DFT results

compound & symmetry & case & functional & remark & result \\
\hline
tetragonal zircon bismuth vanadium tetraoxide & - & point defect Sc_Bi, 1/6 substitution & HSE & - & calculated maximum gap around the Fermi energy 3.622 eV; calculated E_LUMO − E_HOMO 3.622 eV \\
Ni6In2N (nickel indium nitride) & P4/mmm, No. 123 & point defect V_Ni[0] (13-fold site), 36-atom supercell, elemental reference states & MS-B86bl & doubtful: it includes the strain energy of another functional's geometry & ΔEf 0.6 eV \\
Sr2Pd2Al intermetallic & Fdd2, No. 43 & (100) surface, slab thickness = 7.7 Å & r²SCAN & - & work function Φ 2.9 eV \\
Ni3InSn5 intermetallic & P6/mmm, No. 191 & point defect V_Sn[0] (next to 6 Ni), 27-atom host supercell & SOGGA11 & - & mean density of states in a window of roughly ±0.4 eV centred on EF 0.587 states/eV per atom \\
Heusler Co2FeGe & - & - & optB88-vdW & doubtful & spin polarization near the Fermi level -67.28 % \\
La2FeAlO6 & C2/m & Mn substituting for Fe, 1 in 4 & r2SCAN+rVV10 & not the ground state & net spin magnetic moment per cell 19 μ_B; max. atomic spin moment ms 4.036 μ_B \\
Mg6Sn5Bi & Immm & - & r2SCAN+D3(BJ) & - & volume per atom 23 Å^3/atom \\
Ba2SrCaBi2 intermetallic & P-4m2, No. 115 & - & GGA-PBEsol & - & mean density of states in a window of roughly ±0.4 eV centred on EF 1.166 states/eV per atom; Hill shear modulus 9.76 GPa; aggregate Young's modulus Y (VRH) 25.94 GPa; BaCaBi–BaSrBi mixing energy (P4/nmm endmembers as reference) 8.590 meV per atom; Hill-averaged Poisson ratio 0.329; speed of sound (longitudinal, polycrystalline) 2.578 km s⁻¹ \\
Ga7P4As2Sb & R3m & Si substituting for Ga (site 3 of 7), 1 in 21 & r²SCAN & doubtful & substitution energy E_sub 1.8 eV \\
Mn2Ga2AlIn intermetallic & Amm2, No. 38 & - & AM05 & - & mean density of states in a window of roughly ±0.4 eV centred on EF 0.602 states/eV per atom; spin polarization near the Fermi level -7.56 %; max. atomic spin moment ms 1.552 μ_B \\
CoNi2Cu3Al6 intermetallic & Cmmm, No. 65 & - & r²SCAN & - & unit-cell parameter a 5.779 Å; b-axis length 17.36 Å; unit cell dimension c 2.927 Å \\
Ca6Al2O (calcium aluminum oxide) & C2/m, No. 12 & point defect V_Al[0], 36-atom supercell, elemental reference states & r²SCAN & - & ΔEf 1.2 eV \\
LiYbW2O8 & P2/c & - & GGA-PBEsol & - & mean density of states in a window of roughly ±0.4 eV centred on EF 1.471 states/eV per atom \\
Mg2Ag3Cd3 intermetallic & P-6m2, No. 187 & point defect In_Cd, 1/9 substitution & GGA-PBEsol & - & substitution energy E_sub 0.1 eV \\
BaSiTe3 & P-1, No. 2 & (100) surface, slab thickness = 5.6 Å & MACE-MPA-0+D3(BJ) (machine-learned potential) & - & surface energy γ 0.3 J/m2 \\
MnFe3Ni2 intermetallic & P4mm, No. 99 & (110) surface, slab thickness = 4.0 Å & GGA-PBEsol & - & net spin moment 2.3 μB/atom \\